According to PBE, Hf2ZrTiO8 (P-4m2) has an a-axis lattice constant of 3.556 angstrom, a lattice constant c of 10.48 angstrom, a crystal density of 7.820 g/cm3, a nearest-neighbor distance averaged over all atoms of 2.028 angstrom, a shortest Zr–neighbor distance in the first coordination shell of 2.052 angstrom and a maximum distance from Zr to its first-shell neighbors of 2.052 angstrom.
According to r2SCAN, In3Al3N5P (P3m1) has a near-Fermi-level density of states (DOS, window half-width ≈ 0.4 eV) of 0.097 states/eV per atom.
At the MS2 level, cubic Nb2Cd3P4 (P-43m) shows a calculated E_gap of 0.00 eV.
According to r2SCAN, cubic GePb7 (P-43m) has a near-Fermi-level density of states (DOS, window half-width ≈ 0.2 eV) of 0.246 states/eV per atom.